First-principles data

We ran DFT-PBEsol on TaW3Ru2 (space group Cmm2) and found that its formation energy is 0.12 eV/atom.
We ran BLYP on SnSi4C5 (space group I-4m2) (remark: doubtful: it includes the strain energy of another functional's geometry) and found that its formation energy is 0.01 eV/atom.
We ran DFT-r2SCAN on BaAg2SiSTe3 (space group Cm) and found that its formation energy is -0.73 eV/atom.
When orthorhombic La₂AlSi (space group No. 38) is calculated with WC (remark: doubtful: it includes the strain energy of another functional's geometry), the formation energy is -0.58 eV/atom.